Computed values

| Compound | Symmetry | System | Theory | Remark | Result | lab value |
|---|---|---|---|---|---|---|
| V3P | Pm-3n, cubic | point defect Se_P, 1 in 8 | HSE06 hybrid DFT | - | D(E) averaged from about 0.4 eV below to about 0.4 eV above EF 0.341 states/eV per atom | - |
| NiCu | Pmma, orthorhombic | - | BEEF-vdW | - | D(E) averaged from about 0.4 eV below to about 0.4 eV above EF 1.438 states/eV per atom | - |
| anatase-type ZrO2 | I41/amd | (110) surface, 7.1 Å film | r2SCAN meta-GGA | - | ionisation energy 6.1 eV | - |
| Au2CuGa2 | Fmm2, orthorhombic | - | DFT (PBEsol) | doubtful: it relaxed to a cell whose proportions differ from the given one's by over 8% | B0 123 GPa | - |
| SrRh6GeAs3 | P-6m2, hexagonal | neutral point defect As_Rh (12-fold site), 33-atom cell, from the pure elements | r2SCAN meta-GGA | - | formation energy 2.4 eV | - |
| Sc2O | P-3m1, trigonal | (11-20) surface plane, 4.8 Å film | PET-MAD-S 1.6 (machine-learned potential) | - | surface formation energy 1.2 J/m² | - |
| B19 MoRh | Pmma, orthorhombic | (001) surface plane, 14.3 Å film | HISS | doubtful: it includes the strain energy of another functional's geometry | surface formation energy 2.4 J/m² | - |
| Zr4CN3 | P-3m1, trigonal | - | PET-OMat-S (machine-learned potential) | - | elastic stiffness c44 114.1 GPa; isotropic Poisson ratio (VRH) 0.244; longitudinal sound speed in the polycrystalline material 7.681 km s⁻¹; shear sound speed (polycrystalline) 4.470 km s⁻¹; elastic Debye temperature θD 637.9 K | - |
| CuNi3O4 | Fmmm, orthorhombic | - | MACE-MPA-0 (machine-learned potential) | - | G_VRH 34.72 GPa; isotropic Young's modulus in the Voigt–Reuss–Hill (VRH) scheme 94.13 GPa; maximum zone-centre vibrational frequency of the computational cell 488.1 cm^-1; energy relative to the composition-weighted average of CuO and NiO in their P42/mmc forms -37.36 meV/atom; isotropic Poisson ratio (VRH) 0.356; longitudinal sound speed in the polycrystalline material 5.189 km s⁻¹ | - |
| AgBrCl | P21/m, monoclinic | nanosheet, 1 layer | HSE06+D3(BJ) | - | calculated energy gap 0.0 eV | - |
| VNbCSn | P-6m2, hexagonal | (11-20) surface plane, 6.3 Å film | HSE12 | - | D(E) averaged from about 0.2 eV below to about 0.2 eV above EF 0.433 states/eV per atom | - |
| K4BeP2 | R-3m, rhombohedral | - | HSE06 hybrid DFT | - | lattice parameter a 5.579 Å; c 25.17 Å; D_calc 1.669 g/cc; ⟨dNN⟩ 2.737 Å; shortest interatomic distance 1.985 Å | a = 5.588, c = 25.132 Å |
| FeNi7 | P-6m2, hexagonal | - | EAM (force field) | - | B0 151 GPa | - |
| BaPb2Nb2O8 | R3m, rhombohedral | - | TM | - | volume per atom 17 Å³/atom | - |
| BaSnRhGe2 | Fmm2, orthorhombic | - | DFT (PBEsol) | - | volume per atom 22 Å³/atom | - |
| InGa3Al4N2P6 | Cm, monoclinic | - | MACE-MPA-0 (machine-learned potential) | - | volume per atom 19 Å³/atom | - |
| Ni2SnSb | Pmmn, orthorhombic | - | HSE06 hybrid DFT | - | D(E) averaged from about 0.4 eV below to about 0.4 eV above EF 0.345 states/eV per atom | - |
| BaZnP2O7 | P-1, triclinic | point defect Sb_Zn, 1 in 4 | r²SCAN+D3(BJ)-ATM | doubtful: it includes the strain energy of another functional's geometry | substitution energy E_sub 3.5 eV | - |
| Sc4RuCo3 | P4/mmm | Ta substituting for Sc (next to 8 Co), 1 in 16 | DFT (PBEsol) | - | substitution energy E_sub -0.2 eV | - |
| Ba4Bi7Sb | P2/m, monoclinic | - | rev-vdW-DF2 | doubtful: it includes the strain energy of another functional's geometry | formation energy from the elements -0.6 eV/atom | - |
| AgCuFe2O4 | P-6m2, hexagonal | neutral point defect Cu_Fe, 32-atom cell | r²SCANh | doubtful | calculated widest DOS gap near the Fermi level EF 0.500 eV; calculated energy gap between occupied and unoccupied states 0.500 eV; cell spin magnetic moment 33 μB; largest local spin magnetic moment μ_spin 4.192 μB | - |
| NaCd4As3 | R-3m | Bi substituting for Cd (4-fold site), 1 in 16 | DFT (PBEsol) | - | D(E) averaged from about 0.4 eV below to about 0.4 eV above EF 0.152 states/eV per atom | - |
| LiCaCoH6 | F-43m, cubic | - | HSE06 hybrid DFT | - | lattice parameter a 6.750 Å; D_calc 2.419 g/cc; ⟨dNN⟩ 1.721 Å; shortest interatomic distance 1.529 Å | - |
| BaZnAlSi2 | I-4m2, tetragonal | (100) surface plane, 8.9 Å film | DFT-LDA | - | D(E) averaged from about 0.2 eV below to about 0.2 eV above EF 0.335 states/eV per atom | - |